A bismuth-on-tin substitution (BiSn) in SnIn3Au3 (R-3, rhombohedral) (sublattice concentration 1/4) was studied in r2SCAN, where its DOS near EF (about ±0.4 eV) equals 0.378 states/eV per atom.